A neutral Ge vacancy in GeSi2C2Sn (P3m1) (24-atom cell, from the pure elements) was studied in DFT (r2SCAN), where its energy of formation equals 0.93 eV.

Within SevenNet-0 (machine-learned potential), a neutral vacant O site (site 6 of 8) in ordered Hf0.25Ti0.75O2 (Pm, monoclinic) (24-atom supercell, referenced to the pure elements) is found to have an energy of formation of 6.30 eV.

Within Tersoff (force field), a neutral Ge vacancy in hexagonal-diamond Ge (P63/mmc) (36-atom cell, from the pure elements) is found to have an energy of formation of 3.60 eV. Experimentally, Ge (Fd-3m) has a vacancy formation energy of 2 eV (from quenched-in acceptor attributed to vacancy, quenching).

A neutral vacant Li site (next to 8 Li) in β-Li3Sb (supercell of 64 atoms, under lithium-rich conditions) was studied in DFT-PBE (remark: doubtful: it includes the strain energy of another functional's geometry), where its energy of formation equals 0.78 eV.